First-principles data

amorphous InGaZnO4, H atom (neighbours Ga at 1.60 Å (which has 3 O), Ga at 2.12 Å (4 O); nearest O at 2.47 and 2.63 Å) at an O vacancy holding one H (charge -1; as H on metal; the missing O was bonded to 2 In and 1 Ga; nearest metals Ga at 2.1 Å, Ga at 2.3 Å, In at 2.6 Å, In at 2.8 Å and In at 3.5 Å) by HSE06 on r2SCAN geometries (remark: such values missed their lab check, which had only other elements; a learned potential made the glass; it may ionize in a larger cell; metals trap two of the electrons, and in HSE06 such forms are almost never as stable as charge +1) => ²H quadrupolar coupling constant (C_Q) 0.075 MHz, electric field gradient asymmetry parameter 0.09